DFT results

formula	system	method	result
vapor-phase conversion of RuCl₄ to Ru(N(CH₃)₂)Cl₃ by protonolysis with HN(CH₃)₂ (byproduct HCl)	-	ωB97M-V//ωB97X-D3(BJ)	transmission coefficient κ (Eckart tunneling, highest TS, 100 °C) 1.1; transmission coefficient κ (Eckart tunneling, highest TS, 200 °C) 1.1; transmission coefficient κ (Eckart tunneling, highest TS, 300 °C) 1; transmission coefficient κ (Eckart tunneling, highest TS, 400 °C) 1
Ge(110) with one H on each top Ge atom	etch step (*Ge)(*GeH)GeH2 + H(g) → (*GeH)GeH3 + *Ge• (H• breaking the Ge-Ge back bond; once the site has reacted with 1 H2), simulation cell with a 1.36 nm² cross-section parallel to the surface	r²SCAN+rVV10	bond distance of the new Ge–H bond in the final state 1.52 Å